First-principles data

hybrid DFT (HSE06) run on low quartz (SiO2), (As_Si–F_i) defect complex, charge +1, spin 1/2, about C1 symmetry, nucleus: Si with 4 O at 1.60 to 1.65 Å, 2.57 Å from the atom with the most spin finished: net spin within the atom's Voronoi cell = -0.005 electrons, PAW-sphere s spin population of the atom = -0.002 electrons, p-projected spin magnetization within the atom's PAW sphere = -0.004 electrons, d-orbital spin population in the atom's PAW sphere = -0.001 electrons
PBEsol on HSE06 geometries run on diamond cubic Si (Fd-3m), vacancy of Si next to interstitial H, charge -1, spin 1, about C3v symmetry, nucleus: Si with 4 Si at 2.36 to 2.37 Å, 3.98 Å from the atom with the most spin, mean of 6 alike (remark: the ground state is unsure) finished: net spin within the atom's Voronoi cell = 0.031 electrons